Compound & Space group & Case & Method & Result \\
\hline
AuBaIn & P$\bar{6}$m2, hexagonal & using the BaPdIn cell parameters & GGA-PBEsol & (ρλ)_ab 16.75 10⁻¹⁶ Ω m²; c-axis resistivity–mean free path product 12.63 10⁻¹⁶ Ω m² \\
SnZr$_3$ & I4/mmm, tetragonal & - & GGA-PBEsol & (ρλ)_ab 11.33 10⁻¹⁶ Ω m²; c-axis resistivity–mean free path product 14.88 10⁻¹⁶ Ω m² \\
AgCuTa$_2$ & P4mm, tetragonal & - & GGA-PBEsol & (ρλ)_ab 6.978 10⁻¹⁶ Ω m²; c-axis resistivity–mean free path product 15.84 10⁻¹⁶ Ω m² \\
HfSn$_2$ & I4/mmm, tetragonal & using the NbSn$_2$ cell parameters & r2SCAN meta-GGA & (ρλ)_ab 8.843 10⁻¹⁶ Ω m²; c-axis resistivity–mean free path product 9.108 10⁻¹⁶ Ω m² \\
Heusler Pd$_2$ScSn & - & +1% [001] uniaxial strain & GGA-PBEsol & (ρλ)_ab 14.30 10⁻¹⁶ Ω m²; c-axis resistivity–mean free path product 13.85 10⁻¹⁶ Ω m²; total energy per atom referenced to zero strain 0.210 meV/atom; uniaxial stress (+ tensile, − compressive) 0.386 GPa \\
PtAg2 & I4/mmm & - & GGA-PBEsol & (ρλ)_ab 7.594 10⁻¹⁶ Ω m²; c-axis resistivity–mean free path product 12.79 10⁻¹⁶ Ω m² \\
GeLaNiSn$_2$ & I4mm, tetragonal & - & GGA-PBEsol & (ρλ)_ab 17.18 10⁻¹⁶ Ω m²; c-axis resistivity–mean free path product 58.12 10⁻¹⁶ Ω m²; Poisson's ratio from the Hill-averaged bulk and shear moduli 0.313; speed of sound (longitudinal, polycrystalline) 4.156 km s⁻¹; polycrystalline transverse sound velocity 2.168 km s⁻¹; Debye characteristic temperature from elastic data 259.4 K \\
α-Ti & P6$_3$/mmc, hexagonal & -2% [0001] uniaxial strain & GGA-PBEsol & (ρλ)_ab 11.62 10⁻¹⁶ Ω m²; c-axis resistivity–mean free path product 10.31 10⁻¹⁶ Ω m²; total energy per atom referenced to zero strain 2.677 meV/atom; uniaxial stress (+ tensile, − compressive) -3.010 GPa \\
Cu3Ag & I4/mmm & - & r2SCAN meta-GGA & (ρλ)_ab 7.404 10⁻¹⁶ Ω m²; c-axis resistivity–mean free path product 7.245 10⁻¹⁶ Ω m² \\
MoRh2Zn & P4/mmm & - & r2SCAN meta-GGA & (ρλ)_ab 7.253 10⁻¹⁶ Ω m²; c-axis resistivity–mean free path product 8.458 10⁻¹⁶ Ω m² \\
Sc$_3$Zr & P$\bar{6}$m2, hexagonal & - & GGA-PBEsol & (ρλ)_ab 12.79 10⁻¹⁶ Ω m²; c-axis resistivity–mean free path product 6.724 10⁻¹⁶ Ω m² \\
GaTaV$_2$ & P4/mmm, tetragonal & - & r2SCAN meta-GGA & (ρλ)_ab 16.09 10⁻¹⁶ Ω m²; c-axis resistivity–mean free path product 12.23 10⁻¹⁶ Ω m² \\